Simulation summary

Crystal; Symmetry; Case; Functional; Remark; Result
Cd4Se3S; P-43m; -; PBEsol+D3; -; calculated band gap 0.8 eV
EuCuSb; P63/mmc, #194; -; r2SCAN; -; "density of states within about 0.4 eV of the Fermi level 2.074 states/eV per atom; spin polarisation near the Fermi level 97.66 %; largest spin moment on one atom 6.925 μB"
AgP3O8 (110) surface; C2/m, #12; 8.2 Å slab; LDA; -; electron affinity 3.3 eV
In7AlAs3Sb5; P3m1; B substituting for Al, 1 in 4; r2SCAN; -; substitution energy 3.5 eV
RaMnSbF; P4/nmm, #129; -; PBEsol; not the ground state; net moment 0.9 μB/atom
Mg2Zn3S5; Imm2; Cl substituting for S (next to 3 Mg and 1 Zn), 1 in 15; r2SCAN; -; "lattice constant a 3.910 Å; lattice constant b 19.64 Å; lattice constant c 5.525 Å; mean distance from the doped site to its 4 nearest neighbours 2.630 Å; change in volume per atom 2.119 %"
Sb2Te3; P-3m1, #164; 2D form, layer number N = 1; LDA; doubtful: it includes the strain energy of another functional's geometry; energy of formation 0.0 eV/atom
Sr2Au4InGa3; P-4m2, #115; neutral gold vacancy defect (site 1 of 3), cell size N_atoms = 30; WC; -; density of states within about 0.4 eV of the Fermi level 0.460 states/eV per atom
rock salt GaP; Fm-3m, #225; -; r2SCAN; -; density of states within about 0.4 eV of the Fermi level 0.439 states/eV per atom
TiRu2Si; Fm-3m; -; r2SCAN; -; bulk modulus 266 GPa
Na2Li2NpO5; Cm, #8; -; PBEsol; -; largest spin moment on one atom 0.903 μB
MgAl2O4 spinel; Fd-3m; Cu substituting for Al, 1 in 16; HSE06; -; "calculated widest gap near the Fermi level 3.641 eV; calculated gap between filled and empty levels 3.172 eV; net spin moment of the cell 2 μB; largest spin moment on one atom 1.002 μB"